Computed values

We ran ωB97X-D3(BJ) on the reactant complex of the gas-phase oxidative addition Ir(C2H4)Cp + CH3CH2I → Ir(C2H4)(C2H5)CpI (singlet) and found that its C–I distance (bond broken in the reaction) is 2.14 Å, its bond order (Mayer) of the C–I bond broken on going from reactants to products is 0.97, its d(Ir–C) for the bond formed by the reaction is 3.75 Å, its Ir–C Mayer BO (bond made in the reaction) is 0.00, its d(Ir–I) for the bond formed by the reaction is 2.56 Å and its Ir–I Mayer BO (bond made in the reaction) is 0.63.

We ran ωB97X-D3(BJ) on the reactant complex of the gas-phase oxidative addition Rh(C2H4)Cp + CH3CH2I → Rh(C2H4)(C2H5)CpI (total electron spin 0) and found that its C–I distance (bond broken in the reaction) is 2.14 Å, its bond order (Mayer) of the C–I bond broken on going from reactants to products is 0.99, its d(Rh–C) for the bond formed by the reaction is 3.70 Å, its Rh–C Mayer BO (bond made in the reaction) is 0.00, its d(Rh–I) for the bond formed by the reaction is 2.58 Å and its Rh–I Mayer BO (bond made in the reaction) is 0.60.

When the gas-phase oxidative addition Ru(CO)3 + CH3CH2I → Ru(C2H5)I(CO)3 is calculated with ωB97X-D3(BJ), the product C-I distance for the bond that was broken is 4.04 Å, the Mayer bond index for the cleaved C-I bond in the product is 0.02, the length of the newly formed Ru–C bond in the product is 2.09 Å, the Ru-C Mayer BO (bond formed, product) is 1.02, the length of the newly formed Ru–I bond in the product is 2.63 Å and the Ru-I Mayer BO (bond formed, product) is 0.90.